DFT results

When orthorhombic SiSe2 (+1.5% biaxial strain in the (001) plane, other dimensions held) is calculated with rev-vdW-DF2, the calculated band gap is 1.5 eV. In experiments on unstrained SiSe2 (phase not stated), the band gap is 2.4 eV.
When Cu2S (copper sulfide) (space group R-3m, No. 166) is calculated with GW (G0W0 from PBE), the calculated band gap is 0.6 eV. In the lab, Cu2S (chalcocite, P21/c) shows a band gap of 1.2 eV (direct).
When intermetallic NiAuAg6In4 (space group Cm, No. 8) (+2% biaxial strain in the (010) plane, other dimensions held) is calculated with DFT-PBEsol, the calculated band gap is 0.0 eV.
We ran PBE0@PBE on RbLaF4 (rubidium lanthanum fluoride) (space group R-3m, No. 166) (+0.8% biaxial strain in the (0001) plane) (remark: doubtful: the result may have an error that comes from the set-up or the analysis) and found that its calculated band gap is 11.6 eV.
When intermetallic Be3MnCoZn3 (space group P-4m2, No. 115) (+3% shear strain between [110] and [001]) is calculated with DFT (LDA), the calculated band gap is 0.0 eV.
When SnSi4C5 (space group P3m1, No. 156) (+1.5% biaxial strain in the (0001) plane) is calculated with DFT-PBE, the calculated band gap is 1.0 eV.
We ran PBE0@PBE on WZ AlAs (-3% biaxial strain in the (0001) plane) and found that its calculated band gap is 2.7 eV. Experiment gives unstrained AlAs (F-43m) a band gap of 2.16 eV (approximate).
When SrHfO3 (strontium hafnium oxide) (space group R3m, No. 160) (at 20 GPa) is calculated with DFT (LDA), the calculated band gap is 3.8 eV. Experiment gives SrHfO3 (cubic perovskite, Pm-3m) at ambient pressure a band gap of 6.1 eV.
We ran DFT-PBEsol on Mo2NbCN2 (space group Pm) and found that its calculated band gap is 0.0 eV.
When LuYAl2O6 (lutetium yttrium aluminum oxide) (space group R32, No. 155) is calculated with SCAN, the calculated band gap is 5.9 eV.
When Sr2HfZrO6 (strontium hafnium zirconium oxide) (space group Amm2, No. 38) is calculated with DFT-HSE06, the calculated band gap is 5.2 eV.
When GaAl2PAs2 (space group P3m1, No. 156) is calculated with GW (G0W0 from PBE), the calculated band gap is 1.7 eV.